Calculated properties

PBEsol on r2SCAN geometries run on cubic AuAl2 in No. 225, potassium diffusing by the vacancy mechanism, substitutional on the Al site, paired with an Al vacancy, chemical potentials limited by the elemental phases or spontaneous vacancy formation, competing compounds neglected (remark: the same calculation in r2SCAN missed its lab check; may not be converged with the cell's size; diffusion in real samples may be far faster) finished: activation energy of diffusion with equilibrium vacancies (Au-rich) = 1.05 eV, activation energy of diffusion with equilibrium vacancies (Al-rich) = 1.73 eV
optB86b-vdW on r2SCAN geometries run on cubic RuTi in No. 221, osmium diffusing by the vacancy mechanism, substitutional on the Ru site, paired with a Ru vacancy, chemical potentials limited by the elemental phases or spontaneous vacancy formation, competing compounds neglected (remark: the same calculation in r2SCAN missed its lab check; diffusion in real samples may be far faster) finished: activation energy of diffusion with equilibrium vacancies (Ru-rich) = 7.54 eV, activation energy of diffusion with equilibrium vacancies (Ti-rich) = 6.02 eV
optB86b-vdW on r2SCAN geometries run on hexagonal Re in No. 194, hafnium diffusing by the vacancy mechanism, on the Re sublattice, in a pair with one Re vacancy (remark: the same calculation in r2SCAN missed its lab check on differences between solutes) finished: activation energy of diffusion with equilibrium vacancies = 4.54 eV, activation energy of diffusion at a fixed vacancy concentration = 1.20 eV
PBEsol on r2SCAN geometries run on Ru2Al3 in I4/mmm, Ge migration by the vacancy mechanism, starting from Ge on Ru's site and a vacancy of Ru, whose lowest pair has Ge moved to Al's site, rich limits set by the pure elements or spontaneous vacancies, ignoring other compounds (remark: the same calculation in r2SCAN missed its lab check; an upper bound; diffusion in real samples may be far faster) finished: activation energy of diffusion with equilibrium vacancies (Ru-rich) = 5.07 eV, activation energy of diffusion with equilibrium vacancies (Al-rich) = 3.39 eV
RPBE on r2SCAN geometries run on orthorhombic RhSi in No. 62, ruthenium diffusing by the vacancy mechanism, at a Rh lattice site with a paired Rh vacancy, cell axes ordered b < a < c, rich limits bounded by the pure elements or by spontaneously forming vacancies, no competing compounds included (remark: the same calculation in r2SCAN missed its lab check; diffusion in real samples may be far faster) finished: activation energy of diffusion with equilibrium vacancies (Rh-rich) = 5.26 eV, activation energy of diffusion with equilibrium vacancies (Si-rich) = 3.68 eV
PBEsol on r2SCAN geometries run on tetragonal TiAl3 in No. 139, scandium diffusing by the vacancy mechanism, substitutional on the Al site, paired with an Al vacancy, chemical potentials limited by the elemental phases or spontaneous vacancy formation, competing compounds neglected (remark: the same calculation in r2SCAN missed its lab check; an upper bound; diffusion in real samples may be far faster) finished: activation energy of diffusion with equilibrium vacancies (Ti-rich) = 2.95 eV, activation energy of diffusion with equilibrium vacancies (Al-rich) = 3.49 eV
PBEsol on r2SCAN geometries run on HfC in Fm-3m, Ga migration by the vacancy mechanism, on Hf's site, paired with a vacancy of Hf, rich limits set by the pure elements or spontaneous vacancies, ignoring other compounds (remark: the same calculation in r2SCAN missed its lab check; a lower resting form isn't counted; a lower path may be missing; diffusion in real samples may be far faster) finished: activation energy of diffusion with equilibrium vacancies (Hf-rich) = 10.78 eV, activation energy of diffusion with equilibrium vacancies (C-rich) = 9.57 eV
RPBE on r2SCAN geometries run on Hf in P63/mmc, Na migration by the vacancy mechanism, on Hf's site, paired with a vacancy of Hf (remark: the same calculation in r2SCAN missed its lab check on differences between solutes) finished: activation energy of diffusion with equilibrium vacancies = 3.08 eV, activation energy of diffusion at a fixed vacancy concentration = 0.84 eV
RPBE on r2SCAN geometries run on Nb4N3 in I4/mmm, La migration by the vacancy mechanism, on Nb's site, paired with a vacancy of Nb, rich limits set by the pure elements or spontaneous vacancies, ignoring other compounds (remark: the same calculation in r2SCAN missed its lab check; diffusion in real samples may be far faster) finished: activation energy of diffusion with equilibrium vacancies (Nb-rich) = 4.37 eV, activation energy of diffusion with equilibrium vacancies (N-rich) = 3.00 eV
optB86b-vdW on r2SCAN geometries run on tetragonal IrO2 in No. 136, vanadium diffusing by the vacancy mechanism, substitutional on the Ir site, paired with an Ir vacancy, chemical potentials limited by the elemental phases or spontaneous vacancy formation, competing compounds neglected (remark: the same calculation in r2SCAN missed its lab check; diffusion in real samples may be far faster) finished: activation energy of diffusion with equilibrium vacancies (Ir-rich) = 6.92 eV, activation energy of diffusion with equilibrium vacancies (O-rich) = 4.09 eV
PBEsol on r2SCAN geometries run on NiAl in Pm-3m, Ru migration by the vacancy mechanism, starting from Ru on Al's site and a vacancy of Al, whose lowest pair has Ru moved to Ni's site, rich limits set by the pure elements or spontaneous vacancies, ignoring other compounds (remark: the same calculation in r2SCAN missed its lab check; a lower, disordered structure isn't counted; an upper bound; diffusion in real samples may be far faster) finished: activation energy of diffusion with equilibrium vacancies (Ni-rich) = 2.74 eV, activation energy of diffusion with equilibrium vacancies (Al-rich) = 3.86 eV
RPBE on r2SCAN geometries run on hexagonal TaSi2 in No. 180, indium diffusing by the vacancy mechanism, substitutional on the Si site, paired with a Si vacancy, chemical potentials limited by the elemental phases or spontaneous vacancy formation, competing compounds neglected (remark: the same calculation in r2SCAN missed its lab check; diffusion in real samples may be far faster) finished: activation energy of diffusion with equilibrium vacancies (Ta-rich) = 1.82 eV, activation energy of diffusion with equilibrium vacancies (Si-rich) = 2.48 eV